Within r2SCAN + Landauer transport, the Mn-doped Σ9 (114)[1-10] symmetric tilt grain boundary in fcc Ir (occupying Ir lattice sites, 3.19 solutes per nm²) (remark: this method missed its lab check on pure metals' clean boundaries; a lower structure may exist; what a magnetic solute adds depends strongly on the functional; may not be converged) is found to have a change in specific resistance relative to the clean grain boundary of 0.11 fΩ m², a resistance–area product (RA) of 0.660 fΩ m², a mean probability of electron backscattering at the interface of 57.5 % and a Landauer conductance divided by cross-sectional area of 0.8717 ×10¹⁵ S/m². the Si impurity in a Σ7 [-111](321) symmetric tilt boundary of BCC W (occupying W lattice sites, 1.06 solutes per nm²) was studied in PBEsol+SOC + Landauer transport (remark: the same calculation in r2SCAN missed its lab check on pure metals' clean boundaries; may not be converged), where its change in specific resistance relative to the clean grain boundary equals 0.16 fΩ m², its resistance–area product (RA) equals 1.45 fΩ m², its mean probability of electron backscattering at the interface equals 52.9 % and its Landauer conductance divided by cross-sectional area equals 0.3659 ×10¹⁵ S/m². Within LDA + Landauer transport, the titanium-containing Σ = 5 (001) twist boundary in face-centred cubic Cu (occupying Cu lattice sites, 3.13 solutes per nm²) (remark: the same calculation in r2SCAN missed its lab check on pure metals' clean boundaries; what a magnetic solute adds depends strongly on the functional; the functionals differ on the solute's moment; may not be converged; its magnetic state is unsure) is found to have a change in specific resistance relative to the clean grain boundary of 0.558 fΩ m², a resistance–area product (RA) of 0.718 fΩ m², a mean probability of electron backscattering at the interface of 44.3 % and a Landauer conductance divided by cross-sectional area of 0.6177 ×10¹⁵ S/m².